DFT results

r²SCAN gives Y2Pt3ZnGe4 [P-4m2] an imaginary part of the dielectric constant due to interband transitions at 0.5 eV of 47, an imaginary part of the dielectric constant due to interband transitions at 0.75 eV of 42, an imaginary part of the dielectric constant due to interband transitions at 1 eV of 28, an imaginary part of the dielectric constant due to interband transitions at 1.25 eV of 17, an imaginary part of the dielectric constant due to interband transitions at 1.5 eV of 13 and an imaginary part of the dielectric constant due to interband transitions at 2 eV of 13.

r²SCAN gives La2Ni3Ga4Al [P-4m2] an imaginary part of the dielectric constant due to interband transitions at 0.5 eV of 68, an imaginary part of the dielectric constant due to interband transitions at 0.75 eV of 44, an imaginary part of the dielectric constant due to interband transitions at 1 eV of 32, an imaginary part of the dielectric constant due to interband transitions at 1.25 eV of 23, an imaginary part of the dielectric constant due to interband transitions at 1.5 eV of 22 and an imaginary part of the dielectric constant due to interband transitions at 2 eV of 15.

r²SCAN gives Y2IrAl4Ge2 [I4/mmm] an imaginary part of the dielectric constant due to interband transitions at 3 eV of 15 and an imaginary part of the dielectric constant due to interband transitions at 5 eV of 13.

r²SCAN gives MgAu2Al [P63/mmc] an imaginary part of the dielectric constant due to interband transitions at 3 eV of 7.5 and an imaginary part of the dielectric constant due to interband transitions at 5 eV of 4.0.